DFT results

Within r2SCAN on HSE06 geometries, the Mn–Be complex (Mn_Ga–Be_Ga) in gallium nitride (GaN) (charge -1, spin 2, about Cs symmetry, nucleus: Ga with 4 N at 1.93 to 1.97 Å, 3.13 Å from the atom with the most spin, mean of 2 alike) (remark: the isotropic part lacks core polarization; in a test radical the isotropic part was over 25% off the all-electron value) is found to have an isotropic hf interaction constant a of ⁶⁹Ga of 18.8 MHz and a Ga-69 dipolar hyperfine constant A_dip (A∥ = A_iso + 2A_dip) of 1.06 MHz.
Within r2SCAN on HSE06 geometries, a C-on-O substitution in beta-gallium oxide in C2/m, monoclinic (charge -1, spin 1/2, on the O site with 3 Ga at a mean 1.87 Å, about Cs symmetry, nucleus: Ga with 4 O at 1.84 to 1.85 Å, 3.36 Å from the atom with the most spin, mean of 2 alike) (remark: the isotropic part lacks core polarization; in a test radical the isotropic part was over 25% off the all-electron value) is found to have an isotropic hf interaction constant a of ⁶⁹Ga of -6.12 MHz and a Ga-69 dipolar hyperfine constant A_dip (A∥ = A_iso + 2A_dip) of 0.23 MHz.
The Ga–B complex (Ga_As–B_Ga) in gallium arsenide (GaAs) (charge +1, spin 1/2, about Cs symmetry, nucleus: Ga with 4 As at 2.45 to 2.47 Å, 6.24 Å from the atom with the most spin, mean of 2 alike) was studied in DD-PBE0 on HSE06 geometries (remark: probably depends on the cell's size; the isotropic part lacks core polarization), where its isotropic hf interaction constant a of ⁶⁹Ga equals 14.0 MHz and its Ga-69 dipolar hyperfine constant A_dip (A∥ = A_iso + 2A_dip) equals 6.11 MHz.
Within PBEsol on HSE06 geometries, N on P's site next to S on P's site in zinc-blende GaP in F-43m (charge 0, spin 1/2, about Cs symmetry, nucleus: Ga with 1 N at 2.03 Å and 3 P at 2.39 to 2.42 Å, 3.28 Å from the atom with the most spin, mean of 2 alike) (remark: this charge is never the stable one; rough, as it's sensitive to the k-mesh; the isotropic part lacks core polarization) is found to have an isotropic hf interaction constant a of ⁶⁹Ga of 102 MHz and a Ga-69 dipolar hyperfine constant A_dip (A∥ = A_iso + 2A_dip) of 3.90 MHz.